Relaxed structures from a DFT study of the reaction Ti(N(CH3)2)2Cl2* + H* → Ti(N(CH3)2)2Cl* + HCl* on Al-terminated Al3Ti(110) precovered with 17.1 H per nm²

They can include metastable forms and reference structures, such as a clean host or a free molecule. Learned potentials proposed many of the starting structures, and made any amorphous part.

A slab (Al66H24Ti18), relaxed in rev-vdW-DF2 with the first 48 atoms held:
108
Lattice="10.842 0 0 -2.7105 12.9145 0 0 0 25" pbc="T T F"
Al 1.355 2.152 6
Al 4.066 2.152 6
Al 6.776 2.152 6
Al 9.487 2.152 6
Al -1.355 6.457 6
Al 1.355 6.457 6
Al 4.066 6.457 6
Al 6.776 6.457 6
Al -1.355 10.762 6
Al 1.355 10.762 6
Al 4.066 10.762 6
Al 6.776 10.762 6
Al 0 0 7.355
Ti 2.711 0 7.355
Al 5.421 0 7.355
Ti 8.132 0 7.355
Ti 0 4.305 7.355
Al 2.71 4.305 7.355
Ti 5.421 4.305 7.355
Al 8.132 4.305 7.355
Al 0 8.61 7.355
Ti 2.711 8.61 7.355
Al 5.421 8.61 7.355
Ti 8.131 8.61 7.355
Al 1.355 2.152 8.71
Al 4.066 2.152 8.71
Al 6.776 2.152 8.71
Al 9.487 2.152 8.71
Al -1.355 6.457 8.71
Al 1.355 6.457 8.71
Al 4.066 6.457 8.71
Al 6.776 6.457 8.71
Al -1.355 10.762 8.71
Al 1.355 10.762 8.71
Al 4.066 10.762 8.71
Al 6.776 10.762 8.71
Ti 0 0 10.066
Al 2.711 0 10.066
Ti 5.421 0 10.066
Al 8.132 0 10.066
Al 0 4.305 10.066
Ti 2.71 4.305 10.066
Al 5.421 4.305 10.066
Ti 8.132 4.305 10.066
Ti 0 8.61 10.066
Al 2.711 8.61 10.066
Ti 5.421 8.61 10.066
Al 8.131 8.61 10.066
Al 9.406 2.122 11.339
Al 1.413 2.112 11.361
Al 4.066 2.165 11.417
Al 6.731 2.183 11.443
Al 1.336 6.483 11.433
Al 4.038 6.458 11.393
Al 6.756 6.466 11.43
Al -1.358 10.732 11.423
Al 1.345 10.739 11.402
Al 4.065 10.753 11.416
Al 9.471 6.457 11.467
Al 6.787 10.797 11.469
H -0.102 2.589 12.579
Al -0.009 8.601 12.637
Al 5.409 0.158 12.708
Al 2.671 4.155 12.719
Al 5.391 8.554 12.691
Al -0.019 0.138 12.803
Ti 5.356 4.312 12.814
Al 8.077 4.259 12.772
Ti 2.709 8.608 12.763
Ti 8.113 8.619 12.839
Ti 0.002 12.892 12.828
Ti -0.014 4.352 12.946
Ti 5.394 12.895 12.909
H 1.321 12.19 13.94
H 3.992 4.868 13.969
H 1.385 5.061 13.981
H 6.684 8.968 14.001
H -1.247 12.179 14.024
H 3.939 12.356 13.984
Al 1.367 2.134 14.145
Al 9.329 2.154 14.066
Al 4.005 2.124 14.171
Al 6.659 2.266 14.159
Al 6.791 6.338 14.151
Al 4.122 6.652 14.2
Al -1.454 10.446 14.248
Al 1.362 10.43 14.213
Al 3.993 10.507 14.203
Al 6.704 10.854 14.238
Al -1.409 6.763 14.284
Al 1.467 6.862 14.296
H -0.828 5.138 14.387
H 2.805 0.729 14.453
H 5.611 3.743 14.523
H -0.028 3.301 14.578
H 2.395 8.591 14.56
H 8.69 8.583 14.602
H 6.085 12.483 14.562
H 5.298 1.63 15.259
H 2.599 2.708 15.267
H 8.099 6.099 15.33
H 5.517 6.918 15.286
H 0.075 7.102 15.339
H -0.038 10.272 15.326
H 5.346 10.289 15.301
H 2.664 10.973 15.337
H 2.813 6.268 15.363
H 8.051 11.06 15.355
